Computed values

porous organosilica glass (SiCOH) with Me/Si = 2/3 (simulation cell: Si₂₇C₁₈O₄₅H₅₄), one Ar atom, at one cell's bottleneck, centred 2.94 Å from the nearest atom of the undisturbed glass, closest contact Ar to H 2.98 Å by r2SCAN+rVV10 (remark: not checked against measurements; the glass is a bond-switching model) -> Ea for permeation (highest transition state on the easiest route through the glass vs. the free gas) -0.12 eV, Ea for diffusion (highest transition state on the easiest route through the glass vs. the most stable site) 0.08 eV, ZPVE contribution to the permeation energy barrier 0.00 eV
amorphous silicon oxycarbide with 9% C and no H (modelled as Si42C10O64), one CO molecule, at one cell's bottleneck, in a ring of 7 Si and 7 O atoms, centred 2.31 Å from the nearest atom of the undisturbed glass, closest contact C to O 2.52 Å by rev-vdW-DF2 on r2SCAN+rVV10 geometries (remark: not checked against measurements; the glass is a bond-switching model; for the intact gas, which may also react with the glass) -> Ea for permeation (highest transition state on the easiest route through the glass vs. the free gas) 0.78 eV, Ea for diffusion (highest transition state on the easiest route through the glass vs. the most stable site) 1.11 eV
amorphous H₁₂Si₁₀₈ (a-Si:H, 10 at.% H), one NH3 molecule, at one cell's bottleneck, in a ring of 10 Si atoms, centred 1.32 Å from the nearest atom of the undisturbed glass, closest contact H to H 1.62 Å by r2SCAN+rVV10 (remark: not checked against measurements; a learned potential made the glass; for the intact gas, which may also react with the glass; a lower path may be missing) -> Ea for permeation (highest transition state on the easiest route through the glass vs. the free gas) 3.33 eV, Ea for diffusion (highest transition state on the easiest route through the glass vs. the most stable site) 4.60 eV, ZPVE contribution to the permeation energy barrier 0.10 eV
fluorosilicate glass (SiOF) with 7 atomic percent fluorine (model composition Si₃₆F₈O₆₈), one Kr atom, at one cell's bottleneck, centred 2.34 Å from the nearest atom of the undisturbed glass, closest contact Kr to F 2.87 Å by r2SCAN on r2SCAN+rVV10 geometries (remark: not checked against measurements; the glass is a bond-switching model) -> Ea for permeation (highest transition state on the easiest route through the glass vs. the free gas) 0.74 eV, Ea for diffusion (highest transition state on the easiest route through the glass vs. the most stable site) 0.83 eV
non-crystalline SiC hydrogenated to 42 at.% H (cell formula Si₄₀C₄₄H₆₀), one CH4 molecule, at one cell's bottleneck, centred 1.1 Å from the nearest atom of the undisturbed glass, closest contact H to H 1.73 Å by PBE0-D3(BJ) on r2SCAN+rVV10 geometries (remark: not checked against measurements; the glass is a bond-switching model) -> Ea for permeation (highest transition state on the easiest route through the glass vs. the free gas) 2.49 eV, Ea for diffusion (highest transition state on the easiest route through the glass vs. the most stable site) 2.21 eV
densified amorphous SiO2, one CO molecule by PBE0-D3(BJ) on r2SCAN+rVV10 geometries (remark: not checked against measurements; the glass is a bond-switching model) -> 5-cell median of the bottleneck energy on the easiest permeation path through the glass, relative to the permeant in vacuum 1.94 eV, migration barrier from the lowest-energy site to the highest saddle point on the most favorable path through the glass, median across 5 simulation cells 1.97 eV
amorphous C₉₆H₅₄ (a-C:H, [H] = 36 at.%), one Xe atom by r2SCAN on r2SCAN+rVV10 geometries (remark: not checked against measurements; the glass is a bond-switching model; in some cells the gas is partly an ion, which semilocal DFT favours) -> 5-cell median of the bottleneck energy on the easiest permeation path through the glass, relative to the permeant in vacuum 4.68 eV, migration barrier from the lowest-energy site to the highest saddle point on the most favorable path through the glass, median across 5 simulation cells 4.02 eV
amorphous SiOCN with 11 at.% H (Si₄₀O₄₀N₁₈C₁₀H₁₄ model), one H2O molecule by PBE0-D3(BJ) on r2SCAN+rVV10 geometries (remark: not checked against measurements; the glass is a bond-switching model; for the intact gas, which may also react with the glass; in some cells the top is approximate, as no saddle converged) -> 5-cell median of the bottleneck energy on the easiest permeation path through the glass, relative to the permeant in vacuum 0.10 eV, migration barrier from the lowest-energy site to the highest saddle point on the most favorable path through the glass, median across 5 simulation cells 0.84 eV
a-SiCN:H with 39 at.% H (modeled as Si₃₆N₂₂C₂₈H₅₄), one Ar atom, at one cell's bottleneck, in a ring of 13 Si, 10 C and 3 N atoms, centred 1.73 Å from the nearest atom of the undisturbed glass, closest contact Ar to H 2.40 Å by r2SCAN+rVV10 (remark: not checked against measurements; the glass is a bond-switching model; the top is approximate, as no saddle converged) -> Ea for permeation (highest transition state on the easiest route through the glass vs. the free gas) 0.63 eV, Ea for diffusion (highest transition state on the easiest route through the glass vs. the most stable site) 0.87 eV, ZPVE contribution to the permeation energy barrier 0.02 eV
a-SiCN:H with 21 at.% H (modeled as Si₄₆N₃₂C₂₆H₂₈), one Xe atom, at one cell's bottleneck, in a ring of 11 Si, 5 C and 6 N atoms, centred 1.83 Å from the nearest atom of the undisturbed glass, closest contact Xe to H 2.49 Å by PBE0-D3(BJ) on r2SCAN+rVV10 geometries (remark: not checked against measurements; the glass is a bond-switching model) -> Ea for permeation (highest transition state on the easiest route through the glass vs. the free gas) 1.36 eV
amorphous SiBCN with 8 at.% H (Si₂₈B₂₄N₅₄C₈H₁₀ model), one triplet O2 molecule, at one cell's bottleneck, in a ring of 2 Si, 5 B, 2 C and 5 N atoms, centred 1.31 Å from the nearest atom of the undisturbed glass, closest contact O to H 1.96 Å by PBE0-D3(BJ) on r2SCAN+rVV10 geometries (remark: not checked against measurements; the glass is a bond-switching model; the search can miss sites where the gas takes an electron or reacts; for the intact gas, which may also react with the glass) -> Ea for permeation (highest transition state on the easiest route through the glass vs. the free gas) 1.57 eV, Ea for diffusion (highest transition state on the easiest route through the glass vs. the most stable site) 1.85 eV
Si₃₀C₁₀O₅₅H₃₀ model of organosilicate glass (SiCOH) with a methyl-to-silicon ratio of 1:3, one Cl2 molecule, at one cell's bottleneck, centred 1.52 Å from the nearest atom of the undisturbed glass, closest contact Cl to H 2.46 Å by r2SCAN+rVV10 (remark: not checked against measurements; the glass is a bond-switching model; a lower path may be missing) -> Ea for permeation (highest transition state on the easiest route through the glass vs. the free gas) 0.45 eV, Ea for diffusion (highest transition state on the easiest route through the glass vs. the most stable site) 0.95 eV, ZPVE contribution to the permeation energy barrier 0.03 eV
non-crystalline SiO₂ with 1 mol of OH per 6 mol of Si (simulation cell Si₃₆O₇₅H₆), one HF molecule, at one cell's bottleneck, in a ring of 9 Si and 9 O atoms, centred 2.63 Å from the nearest atom of the undisturbed glass, closest contact H to O 1.72 Å by PBE0-D3(BJ) on r2SCAN+rVV10 geometries (remark: not checked against measurements; the glass is a bond-switching model; a lower path may be missing) -> Ea for permeation (highest transition state on the easiest route through the glass vs. the free gas) -0.22 eV, Ea for diffusion (highest transition state on the easiest route through the glass vs. the most stable site) 0.38 eV
amorphous AlN, one Kr atom, at one cell's bottleneck, centred 0.98 Å from the nearest atom of the undisturbed glass, closest contact Kr to Al 2.46 Å by rev-vdW-DF2 on r2SCAN+rVV10 geometries (remark: not checked against measurements; a learned potential made the glass; bonds of the glass change; a lower path may be missing) -> Ea for permeation (highest transition state on the easiest route through the glass vs. the free gas) 9.21 eV, Ea for diffusion (highest transition state on the easiest route through the glass vs. the most stable site) 5.24 eV
non-crystalline Ta₂O₅, one H2O molecule by r2SCAN+rVV10 (remark: not checked against measurements; a learned potential made the glass; for the intact gas, which may also react with the glass; in some cells a lower path may be missing, or the top is approximate, as no saddle converged, or the gas reacts beyond the saddle, or one of the path's saddles is unconfirmed, so the barrier may be too low) -> 5-cell median of the bottleneck energy on the easiest permeation path through the glass, relative to the permeant in vacuum 0.95 eV, ZPE-corrected permeation barrier (highest point on the lowest-barrier path through the glass, relative to the free gas, median of 5 cells) 1.05 eV, migration barrier from the lowest-energy site to the highest saddle point on the most favorable path through the glass, median across 5 simulation cells 2.06 eV, ZPVE-corrected diffusion energy barrier (top of the easiest percolation path through the glass, lowest-energy site taken as zero, median over 5 cells) 2.03 eV
phosphorus-doped oxide (PSG) with 1 P per 8 Si (Si₃₂P₄O₇₄ cell), one HF molecule, at one cell's bottleneck, in a ring of 7 Si, 2 P and 9 O atoms, centred 2.3 Å from the nearest atom of the undisturbed glass, closest contact H to O 1.70 Å by r2SCAN on r2SCAN+rVV10 geometries (remark: not checked against measurements; the glass is a bond-switching model) -> Ea for permeation (highest transition state on the easiest route through the glass vs. the free gas) 0.03 eV, Ea for diffusion (highest transition state on the easiest route through the glass vs. the most stable site) 0.62 eV
organosilicate glass (SiCOH) with 25% of the bridging O atoms replaced by CH₂ (Si₃₂C₁₆O₄₈H₃₂ supercell), one triplet O2 molecule, at one cell's bottleneck, in a ring of 8 Si, 2 C and 6 O atoms, centred 1.67 Å from the nearest atom of the undisturbed glass, closest contact O to H 2.32 Å by r2SCAN on r2SCAN+rVV10 geometries (remark: not checked against measurements; the glass is a bond-switching model; the search can miss sites where the gas takes an electron or reacts) -> Ea for permeation (highest transition state on the easiest route through the glass vs. the free gas) 0.60 eV, Ea for diffusion (highest transition state on the easiest route through the glass vs. the most stable site) 0.69 eV
low-k organosilicate glass (SiCOH) with a 1:1 CH3:Si ratio (Si₂₂C₂₂O₃₃H₆₆ supercell), one CO2 molecule, at one cell's bottleneck, centred 1.25 Å from the nearest atom of the undisturbed glass, closest contact O to H 2.51 Å by r2SCAN on r2SCAN+rVV10 geometries (remark: not checked against measurements; the glass is a bond-switching model; the gas only turns or shifts at the saddle; one of the path's saddles is unconfirmed, so the barrier may be too low) -> Ea for permeation (highest transition state on the easiest route through the glass vs. the free gas) 0.31 eV, Ea for diffusion (highest transition state on the easiest route through the glass vs. the most stable site) 0.42 eV
B/P co-doped amorphous silica (3 B and 2 P per 14 Si, Si₂₈B₆P₄O₇₅ supercell), one NO molecule by r2SCAN+rVV10 (remark: not checked against measurements; the glass is a bond-switching model; the search can miss sites where the gas takes an electron or reacts) -> 5-cell median of the bottleneck energy on the easiest permeation path through the glass, relative to the permeant in vacuum 0.48 eV, ZPE-corrected permeation barrier (highest point on the lowest-barrier path through the glass, relative to the free gas, median of 5 cells) 0.52 eV, migration barrier from the lowest-energy site to the highest saddle point on the most favorable path through the glass, median across 5 simulation cells 0.82 eV, ZPVE-corrected diffusion energy barrier (top of the easiest percolation path through the glass, lowest-energy site taken as zero, median over 5 cells) 0.83 eV
amorphous BN with sp² bonding, one Ne atom by PBE0-D3(BJ) on r2SCAN+rVV10 geometries (remark: not checked against measurements; the glass is a bond-switching model) -> 5-cell median of the bottleneck energy on the easiest permeation path through the glass, relative to the permeant in vacuum 1.72 eV
non-crystalline ZrO₂, one N2 molecule, at one cell's bottleneck, in a ring of 4 Zr and 4 O atoms, centred 1.52 Å from the nearest atom of the undisturbed glass, closest contact N to O 2.05 Å by rev-vdW-DF2 on r2SCAN+rVV10 geometries (remark: not checked against measurements; a learned potential made the glass; for the intact gas, which may also react with the glass; a lower path may be missing) -> Ea for permeation (highest transition state on the easiest route through the glass vs. the free gas) 4.69 eV, Ea for diffusion (highest transition state on the easiest route through the glass vs. the most stable site) 3.42 eV
non-crystalline Al₂O₃, one Kr atom, at one cell's bottleneck, centred 1.73 Å from the nearest atom of the undisturbed glass, closest contact Kr to O 2.57 Å by rev-vdW-DF2 on r2SCAN+rVV10 geometries (remark: not checked against measurements; a learned potential made the glass; bonds of the glass change; the gas only turns or shifts at the saddle; one of the path's saddles is unconfirmed, so the barrier may be too low; a lower path may be missing) -> Ea for permeation (highest transition state on the easiest route through the glass vs. the free gas) 6.80 eV, Ea for diffusion (highest transition state on the easiest route through the glass vs. the most stable site) 4.41 eV
non-crystalline Si₄O₅N₂, one HCl molecule, at one cell's bottleneck, in a ring of 7 Si, 1 N and 6 O atoms, centred 2.02 Å from the nearest atom of the undisturbed glass, closest contact H to O 2.05 Å by r2SCAN on r2SCAN+rVV10 geometries (remark: not checked against measurements; a learned potential made the glass; for the intact gas, which may also react with the glass) -> Ea for permeation (highest transition state on the easiest route through the glass vs. the free gas) 3.16 eV, Ea for diffusion (highest transition state on the easiest route through the glass vs. the most stable site) 3.35 eV
Si₄₄N₆₂H₂₆ supercell representing amorphous SiN:H with 20 at% H, one H2 molecule, at one cell's bottleneck, in a ring of 10 Si and 10 N atoms, centred 1.68 Å from the nearest atom of the undisturbed glass, closest contact H to H 1.94 Å by r2SCAN+rVV10 (remark: not checked against measurements; the glass is a bond-switching model) -> Ea for permeation (highest transition state on the easiest route through the glass vs. the free gas) 0.45 eV, Ea for diffusion (highest transition state on the easiest route through the glass vs. the most stable site) 0.61 eV, ZPVE contribution to the permeation energy barrier 0.12 eV